Q: What does r²SCAN give for the (110) tetragonal MnRhZr2 surface (P4/mmm, no. 123) (slab thickness = 11.3 Å) (remark: doubtful)?
A: The surface energy is 1.6 J/m2.

Task: estimate the OFR2 result for InSb2Se (R3m).
Answer: calculated band gap 0.0 eV

Q: What does HSE give for hexagonal FeNi2 (P-62m, no. 189)?
A: The calculated band gap is 0.0 eV.

Q: What does r²SCAN+SOC give for orthorhombic molybdenum diphosphide (MoP2) (Cmc2_1, no. 36)?
A: The density of states within about 0.4 eV of the Fermi level is 0.165 states/eV per atom.

Q: What does HSE12 give for the (010) surface of Sc2InAl2N5 (Imm2) (8.8 Å film)?
A: The calculated smallest direct gap is 3.136 eV.

Q: What does r²SCAN+SOC give for a neutral Te-on-Bi antisite in Pt2BiTe3 (P-3m1) (36-atom cell, from the pure elements)?
A: The formation energy is -0.1 eV.

Task: estimate the r²SCAN result for As substituting for O in cubic antiperovskite Ca3GeO (Pm-3m) (1 in 7).
Answer: lattice constant a 4.818 Å, mean distance from the doped site to its 6 nearest neighbours 2.613 Å and change in volume per atom 6.686 %

Q: What does HSE give for a film, in (11-20) orientation, of InNTi2 (approximately 9 Å thick, indexed in the ordered unit cell, with Tl on the outermost In sites)?
A: The calculated band gap is 0.0 eV.